First-principles data

## CaF2-type nickel disilicide, +1.2% equibiaxial strain in (001)
GFN1-xTB (tight binding) results
wavenumber of the lowest-lying optical phonon at the Brillouin zone centre (negative if imaginary): 165.8 cm^-1

## rhombohedral Ca2Hg3Sn (space group R-3m), constrained to the Ca2Hg3Ge lattice
PBE+D3(BJ) results
remark: doubtful: the k-mesh, or the interpolation on it, may be too coarse
DOS near EF (about ±0.2 eV): 0.472 states/eV per atom